First-principles data

Task: estimate the r2SCAN-D4//ωB97X-D3(BJ) result for the gas-phase dissociative electron attachment e⁻ + ZrCl3(NH2) → ZrCl2(NH2)⁻ + Cl (remark: not checked against measurements).
Answer: thermochemical threshold energy at 0 K 4.19 eV

Task: estimate the r2SCAN-D4//ωB97X-D3(BJ) result for the gas-phase electron-impact dissociative ionization TeOBr$_{2}$ + e⁻ → O⁺ + TeBr$_{2}$ + 2e⁻ (remark: not checked against measurements).
Answer: thermochemical threshold energy at 0 K 17.54 eV

Task: estimate the B2GP-PLYP-D3(BJ)//ωB97X-D3(BJ) result for the gas-phase dissociative ionization e⁻ + Zn(NH2)2 → Zn(NH2)⁺ + NH2 + 2 e⁻ (remark: not checked against measurements).
Answer: thermochemical threshold energy at 0 K 11.55 eV

Q: What does B2GP-PLYP-D3(BJ)//ωB97X-D3(BJ) give for the gas-phase dissociative electron attachment e⁻ + InMe(iPr) → In(iPr)⁻ + CH3 (remark: not checked against measurements)?
A: The thermochemical threshold energy at 0 K is 0.83 eV.

Task: estimate the ωB97M-V//ωB97X-D3(BJ) result for the gas-phase dissociative ionization e⁻ + P(tBu) → P + tBu⁺ + 2 e⁻ (remark: not checked against measurements).
Answer: thermochemical threshold energy at 0 K 9.05 eV

Q: What does B2GP-PLYP-D3(BJ)//ωB97X-D3(BJ) give for the gas-phase dissociative ionization e⁻ + BCl3(PH3) → BCl2(PH3) + Cl⁺ + 2 e⁻ (remark: not checked against measurements)?
A: The thermochemical threshold energy at 0 K is 17.30 eV.

Q: What does PBE0-D3(BJ)//ωB97X-D3(BJ) give for the gas-phase ion-pair formation e⁻ + TeMe(vinyl) → TeMe⁻ + C2H3⁺ + e⁻ (remark: not checked against measurements)?
A: The thermochemical threshold energy at 0 K is 9.71 eV.

Task: estimate the ωB97M-V//ωB97X-D3(BJ) result for e + CoF(OH) → OH + CoF+ + 2e (dissociative ionization, gas phase) (remark: not checked against measurements).
Answer: thermochemical threshold energy at 0 K 12.92 eV

Q: What does PBE0-D3(BJ)//ωB97X-D3(BJ) give for the gas-phase dissociative electron attachment e⁻ + SbCl2(OMe) → SbCl2⁻ + OCH3 (remark: not checked against measurements; a ground state's spin is unsure)?
A: The thermochemical threshold energy at 0 K is 1.14 eV.

Task: estimate the ωB97M-V//ωB97X-D3(BJ) result for the gas-phase electron-impact dissociative ionization GaFI + e⁻ → I⁺ + GaF + 2e⁻ (remark: not checked against measurements).
Answer: thermochemical threshold energy at 0 K 10.93 eV

Q: What does B2GP-PLYP-D3(BJ)//ωB97X-D3(BJ) give for the reaction AlH(g) + e⁻ → Al⁺(g) + H⁻(g) + e⁻ (remark: not checked against measurements)?
A: The thermochemical threshold energy at 0 K is 8.33 eV.

Task: estimate the B2GP-PLYP-D3(BJ)//ωB97X-D3(BJ) result for the reaction CHClBr$_{2}$(g) + e⁻ → CHBr$_{2}$⁺(g) + Cl⁻(g) + e⁻ (remark: not checked against measurements).
Answer: thermochemical threshold energy at 0 K 7.62 eV

Task: estimate the B2GP-PLYP-D3(BJ)//ωB97X-D3(BJ) result for dissociative electron ionisation of an isolated (SiH$_{3}$)$_{2}$O molecule into SiH$_{2}$(OSiH$_{3}$)⁺, atomic hydrogen and 2 outgoing electrons (remark: not checked against measurements).
Answer: thermochemical threshold energy at 0 K 10.86 eV

Task: estimate the ωB97M-V//ωB97X-D3(BJ) result for the reaction MoCl(CO)(g) + e⁻ → Mo(CO)⁺(g) + Cl⁻(g) + e⁻ (remark: not checked against measurements).
Answer: thermochemical threshold energy at 0 K 7.44 eV

Q: What does PBE0-D3(BJ)//ωB97X-D3(BJ) give for the gas-phase dissociative ionization e⁻ + Rh(thd)(CO)2 → Rh(thd)(CO)⁺ + CO + 2 e⁻ (thd: 2,2,6,6-tetramethyl-3,5-heptanedionato) (remark: not checked against measurements)?
A: The thermochemical threshold energy at 0 K is 9.59 eV.

Task: estimate the CCSD(T)//ωB97X-D3(BJ) result for the dissociation of an isolated MoSCl$_{2}$ molecule into MoCl$_{2}$ and S⁻ upon capture of a free electron (remark: not checked against measurements; some of this molecule's thresholds have a large triples correction).
Answer: thermochemical threshold energy at 0 K 2.65 eV